With BEEF-vdW, we obtain for Cu4LaO8Sc2Y (C2/m, #12) (remark: doubtful: it includes the strain energy of another functional's geometry) an E_mix (ref. YScCu2O4 and LaScCu2O4, both P-3m1) of 1.350 meV/atom.